At the HSE level, an oxygen–fluorine defect pair (O_C–F_i) in 4H-silicon carbide (4H polytype, charge 0, spin 1/2, on the quasi-cubic site of C, about Cs symmetry, nucleus: C with 4 Si at 1.84 to 1.89 Å, 1.84 Å from the atom with the most spin, mean of 2 alike) shows an isotropic HFCC for ¹³C of 23.2 MHz, a dipolar ¹³C hyperfine coupling constant T (A∥ = a_iso + 2T) of 0.91 MHz, an atomic spin population (Voronoi partitioning) of 0.023 electrons, a site-projected net spin of s character (PAW sphere) of 0.003 electrons and a spin-up minus spin-down p occupation in the atom's PAW sphere of -0.004 electrons.